Calculated properties

r2SCAN linear response gives rhombohedral CaMnTc2O6 (R3, No. 146) a linear-response spin-wave stiffness constant of 429 meV Å² and a mean-field Curie temperature from linear-response theory of 752 K.